DFT results

## interstitial O in amorphous InGaZnO4 (cooling rate of 270 × 10¹² K/s), at a site where it rests at charge 0 as a peroxide ion, with O bonded to Ga at 2.10 Å, In at 2.19 Å, Ga at 2.28 Å, and O bonded to In at 2.22 Å, In at 2.24 Å
HISS results
remark: a learned potential made the glass; not checked against measurements, and a related check on crystals missed; a single hole may be bound too weakly; one site in one model; includes a lasting rearrangement of the glass
U_eff: -0.54 eV

## Si_C defect near the polar-face SiO2/4H-SiC interface, in 4H-SiC, 0.4 Å from interface 2 on the C face (000-1) facing SiO2, bonded to 4 Si
r²SCAN results
remark: one site in one model; the same calculation in HSE06 missed its lab check
defect effective U parameter centered on charge state 0: 3.98 eV